First-principles data

## alpha-Al2O3 (R-3c), Mg_Al-F_O, charge +1, spin 1/2, about C1 symmetry, nucleus: O with 3 Al at 1.88 to 2.08 Å and 1 Mg at 2.22 Å, with the most spin
PBEsol on HSE06 geometries results
remark: HSE06, which gave the structure, may spread the hole too far
isotropic hyperfine interaction with the oxygen-17 nucleus: -22.9 MHz
anisotropic ¹⁷O hyperfine coupling constant b (A∥ = a + 2b): -68.0 MHz
¹⁷O nuclear quadrupole coupling e²Qq/h: -6.28 MHz
integrated spin magnetization in the atom's Voronoi volume: 0.443 electrons

## the aqueous cleavage of the Si-N bond of SiF3-N(SiH3)2 (a cluster model of silicon nitride) by H3PO4 with H3O⁺, 3 further explicit waters, etchant at 1 mol/L, its parts already together, associative path
r2SCAN-D4/SMD//B3LYP-D4 results
remark: this method missed its lab check; the change with temperature is unreliable; ωB97M-V's Si-N barriers are far below those from measured etch rates
common logarithm of the transition-state theory (TST) rate per bond per second with 1 molar pre-associated etchant at 80 °C: 4.7
common logarithm of the transition-state theory (TST) rate per bond per second with 1 molar pre-associated etchant at 160 °C: 4.2

## near-interface Si dangling bond backed by three O, SiO2 on Si0.75Ge0.25(110) strained to Si, 4.3 Å into the amorphous SiO2 from interface 2, total charge 0, reaction: Si-H → bare Si + H on a nearby anion
r²SCAN results
remark: one path at one site in one model; the products have a lower arrangement; the same calculation in HSE06 missed its lab check
reverse activation energy: 0.65 eV
energy of the final state relative to the initial state: 3.09 eV

## Ru (P63/mmc), (0001) cleavage through a layer of substitutional Ir on Ru sites, 3.95 Ir per nm² or 1 per 4 primitive cells of the plane, neutral cell, cut between atomic planes 2.13 Å apart
RPBE on rescaled r2SCAN geometries results
remark: not checked against measurements
relaxed cleavage energy (sum over both faces): 4.75 J/m2

## AlN, As_Al defect, charge -1, 1 unpaired electron, no free-carrier scattering, 1e20 defects/cm³
r2SCAN + T-matrix and Boltzmann transport results
remark: this method missed its lab check on dopants that give free carriers; leaves out scattering by the defect's spin or reorientation
average phonon-defect relaxation rate 1/τ at 2 THz, mass mismatch only: 0.43 ns⁻¹
average phonon-defect relaxation rate 1/τ at 3 THz, mass mismatch only: 2.9 ns⁻¹
average phonon-defect relaxation rate 1/τ at 4 THz, mass mismatch only: 15 ns⁻¹
average phonon-defect relaxation rate 1/τ at 6 THz, mass mismatch only: 180 ns⁻¹
average phonon-defect relaxation rate 1/τ at 8 THz, mass mismatch only: 60 ns⁻¹
average phonon-defect relaxation rate 1/τ at 12 THz, mass mismatch only: 56 ns⁻¹

## c-BN, Pt_B defect
HSE results
r_min(Pt–N), charge state q = +2: 1.86 Å
off-center distance of the Pt dopant, charge state +2: 0.07 Å
r_min(Pt–N), charge state q = +1: 1.85 Å
off-center distance of the Pt dopant, charge state +1: 0.26 Å
r_min(Pt–N), charge state q = 0: 1.90 Å
off-center distance of the Pt dopant, charge state 0: 0.00 Å

## a shorted capacitor of wurtzite Al0.67Sc0.33N (0001) between Pt(111) electrodes, 8 cation planes thick, ordered alloy with zigzag chains of the rarer cation, fcc Pt strained to fit the film, abrupt single-domain model, with Sc in place of all the outermost cations at its top interface, polarized toward the top interface
PBEsol on r2SCAN+rVV10 geometries results
remark: the same calculation in HSE06 missed its lab check; a band edge may be pinned at the Fermi level
electron SBH at the interface on the tail side of the polarization vector: 1.64 eV
Φn (P pointing toward the interface): 2.65 eV
Φp (P pointing away from the interface): 1.28 eV
EF − EV at the interface that the polarisation points towards: 0.27 eV

## 4H-CSi (P63mc), Ga_Si-Be_Si, in its lowest form at each charge
HSEsol results
remark: the spin is unsure; not checked against measurements
minimum principal component of the elastic dipole tensor, charge state -1, Fermi level at the valence band maximum (positive for expansion): -7.7 eV
P2 (principal elastic dipole components ordered P1 ≤ P2 ≤ P3, positive = expansive), q = -1, EF = E_VBM: 8.9 eV
largest principal value of the elastic dipole tensor in charge state -1 with the Fermi level at the VBM (positive for lattice expansion): 13.0 eV

## surface reaction CH3CH(CH3)OH* → CH3C(CH3)OH* + H* on the (110) face of molybdenum with 1.1 preadsorbed C6H5CH3 per nm², 1.75 nm² cell
rev-vdW-DF2 results
remark: this method missed its lab check on clean surfaces' barriers; any barrier to entering the layer is left out
TS energy vs. gas-phase reactant: -0.05 eV

## amorphous Ga2O3, O atom (bonded to 3 Ga at 1.86 to 2.13 Å), defect-free, quenched sample 7
r2SCAN with semicore states results
remark: such values missed their lab check; a learned potential made the glass
nuclear quadrupole coupling constant C_Q of ¹⁷O: 5.01 MHz

## gaseous Zn(OH)(iPr-amd), name: (N,N'-diisopropylacetamidinato)(hydroxo)zinc
G0W0@ωB97X-D3(BJ)//ωB97X-D3(BJ) results
remark: not checked against measurements
BE of occupied level 8 (levels counted from the highest, degeneracies grouped): 12.6 eV
BE of occupied level 9 (levels counted from the highest, degeneracies grouped): 13.0 eV
BE of occupied level 10 (levels counted from the highest, degeneracies grouped): 13.7 eV
BE of occupied level 11 (levels counted from the highest, degeneracies grouped): 13.8 eV
BE of occupied level 12 (levels counted from the highest, degeneracies grouped): 14.1 eV
BE of occupied level 13 (levels counted from the highest, degeneracies grouped): 14.3 eV

## non-crystalline Ga-Zn oxide of metal composition Ga:Zn = 2:1, O atom (neighbours Ga at 1.83 Å (which has 3 O), Ga at 1.98 Å (5 O), Ga at 2.07 Å (5 O); 2.87 Å from the defect) at an O vacancy (charge 0; the missing O was bonded to 2 Ga and 1 Zn; nearest metals Ga at 1.5 Å, Ga at 1.6 Å, Zn at 1.6 Å, Zn at 3.7 Å and Ga at 3.8 Å), 1 eV broadening, energy scale calibrated to ZnO's measured peak
LAK with a full core hole on r2SCAN geometries results
remark: not checked against measurements; a learned potential made the glass
O K-edge absorption cross section at the 1st of 2 peaks: 0.76 Mb
O K-edge XAS peak cross-section (peak 2 of 2): 1.03 Mb

## Si0.5Ge0.5(100)-(2×1):Cl with one Cl per dimer atom, Cl atom (in CH3AlCl; bonded to Al) of reacted AlMe2Cl (split into CH3AlCl2 (with Cl from the slab, on Cl) and CH3 (on Si)), coverage 0.82 per nm²
r2SCAN ΔSCF on r2SCAN+rVV10 geometries results
remark: its lab check passed, but had no case like this; one random arrangement of the alloy; other products may be lower
EB(Cl 2p3/2) (adsorbate-free surface E_vac = 0, calibrated to one experimental line): 204.22 eV

## bimolecular oxidative-addition reaction between Mo(CH2CHCHCH2)2(g) and H2(g) producing MoH2(CH2CHCHCH2)2(g)
ωB97X-D3(BJ) results
first reactant's Hirshfeld charge on molybdenum: 0.45 e
length of the reacting H–H bond in the second reactant: 0.76 Å
H-H Mayer bond order (reacting bond, second reactant): 1.00

## reaction Ir(C2H4)2(Cp)* → Ir(C2H4)2* + (Cp)* on Ir(111) precovered with 5.6 NH per nm², 1.61 nm² cell
optB88-vdW//rev-vdW-DF2 results
remark: the same calculation in rev-vdW-DF2 missed its lab check on clean surfaces' barriers; counts from the reactant's rearranged layer; the search may have missed a lower arrangement of the layer; a lower path, on which other bonds change too, may exist; the saddle is mainly another motion than the bond's breaking
TS energy vs. gas-phase reactant: 0.64 eV

## reaction Al(CH3)2Cl* → Al(CH3)Cl* + CH3* on Al-terminated RuAl(100) precovered with 2.5 Me-amd per nm², 1.61 nm² cell, Me-amd: N,N'-dimethylacetamidinate
harmonic transition-state theory on rev-vdW-DF2 results
remark: this method missed its lab check on clean surfaces' barriers; the layer rearranges into a higher form than its reference, and a lower one may exist; any barrier to entering the layer is left out; may be too fast, as any rise to the separated fragments isn't counted
base-10 logarithm of the reaction probability per incident gas molecule at 300 °C, if not blocked by the layer: -2.2